Simulation summary

compound, symmetry, system, theory, remark, result, observed
InGaS2, P3m1, "sheet, 2 layers", HSE06 hybrid DFT, -, theoretical Eg 2.38 eV, -
Mo2Se3Te, P3m1, "Bi substituting for Mo (next to 6 Se), 1 in 8", DFT-LDA, doubtful, M_tot per cell 0.000 μB; largest local magnetic moment (spin contribution) 0.000 μB, -
hexagonal MoPb2, P6222, "(0001) slab, d_slab = 5.0 Å", PW91, -, workfunction 3.60 eV, -
monoclinic Al3AsPSb, Cm, "neutral Al vacancy defect (v_Al) (next to 1 As, 1 P and 2 Sb), 54-atom simulation cell, with respect to the elemental phases", PBE+D3(BJ), doubtful: it includes the strain energy of another functional's geometry, defect formation energy 2.70 eV, -
rhombohedral BFO, -, -, r2SCAN meta-GGA, not the ground state, largest local magnetic moment (spin contribution) 4.168 μB, "ordered moment 3.8 μB (for Fe, approximate)"
orthorhombic ordered Ga0.5Al0.5P, Pmn21, -, GFN1-xTB (tight binding), -, V/N 21.9 A^3/atom, -
wurtzite magnesium sulphide, -, "(10-10) slab, d_slab = 10.5 Å", LAK, -, surface energy σ 0.67 J m⁻², -
orthorhombic lead dibromide, Cmce, "2D slab, 4-layer stack", DFT (PBE), -, VBM depth below vacuum 6.81 eV, -
monoclinic Cd2O8SSe, Pm, "substitutional Ag impurity at the Cd site (Ag_Cd) (site 2 of 2), site fraction 1/4", PBE0, "doubtful: a missing or small moment may come from starting with too little spin, or none", theoretical widest DOS gap near the Fermi level EF 2.860 eV; theoretical energy separation between the highest filled and lowest empty states 0.000 eV; M_tot per cell 0.000 μB; largest local magnetic moment (spin contribution) 0.000 μB, -
SnGeSi, P3m1, "As substituting for Ge (next to 1 Ge and 3 Sn), 1 in 8", PBE+D3(BJ), -, substitution energy 0.21 eV, -
rhombohedral AlGaO3, R3c, "(11-20) slab, d_slab = 9.8 Å", DFT-LDA, -, VBM depth below vacuum 7.36 eV, -
rhombohedral CoRh, R-3m, "(11-20) slab, d_slab = 5.2 Å", r2SCAN meta-GGA, -, electronic DOS in a window of about ±0.2 eV centered on the Fermi energy 0.723 states/eV per atom; electron spin polarization in an energy window around EF -61.37 %; largest local magnetic moment (spin contribution) 2.160 μB, -
KZn2BO3Cl2, R32, "Se substituting for Cl, 1 in 8", DFT (PBEsol), -, substitution energy 3.14 eV, -
monoclinic ordered Al0.5Ga0.5As, Cm, -, DFT-LDA, -, theoretical Eg 1.05 eV, -
monoclinic Mo3ReS6Se2, Cm, "neutral Mo self-interstitial (Mo_i), cell size N_atoms = 24", PBE+D3(BJ), "doubtful: the cells may differ in a second way, such as a distortion that only some of them made, so their differences needn't come from the stated change", electronic DOS in a window of about ±0.4 eV centered on the Fermi energy 0.342 states/eV per atom, -
SnGe4Si, Imm2, "(100) surface, 4.1 Å film, hydrogen-capped", DFT (PBEsol), -, CBM depth below vacuum 3.39 eV, -
anti-rutile dititanium nitride, -, "(100) slab, d_slab = 9.9 Å", DFT (PBE), -, surface energy σ 2.78 J m⁻², -
FePdNi2, I4/mmm, "(100) surface, 7.3 Å film", EAM (force field), -, surface energy σ 1.70 J m⁻², -
tetragonal GdPdRuSi2, I-4m2, "(100) slab, d_slab = 6.1 Å", DFT (PBE), -, average nearest-neighbour interatomic distance 2.522 angstrom; slab thickness d between the centres of the outermost atoms 4.427 angstrom; shortest nearest-neighbor distance 2.361 angstrom, -
WMoSe4, C2/m, "neutral W-on-Se antisite (site 4 of 4), 24-atom cell", r2SCAN+rVV10, -, average nearest-neighbor outward relaxation at the defect site -0.135 angstrom; maximum change in position of a host atom 0.137 angstrom, -
monoclinic ordered Hf0.6Zr0.4N, C2/m, "neutral N vacancy defect (v_N) (site 3 of 3), cell size N_atoms = 30", r2SCAN meta-GGA, -, average nearest-neighbor outward relaxation at the defect site 0.035 angstrom; maximum change in position of a host atom 0.049 angstrom, -
tetragonal potassium bismuth sulfide, P4/mmm, "(110) slab, d_slab = 17.8 Å", DFT (PBEsol), doubtful: the reference from which the result counts may be unsound, surface energy σ -0.01 J m⁻², -
wurtzite ZnS, P63mc, "(10-10) surface, 10.0 Å film", HSE06@PBE, -, theoretical smallest direct gap 3.352 eV, "bulk ZnS (2H, P63mc): band gap 3.91 eV (2 K, gap at Gamma)"
monoclinic BCNb2Sc2, Cm, -, DFT (PBE), -, length of lattice vector a 11.21 angstrom; b 6.508 angstrom; cell parameter along the c axis 6.488 angstrom, -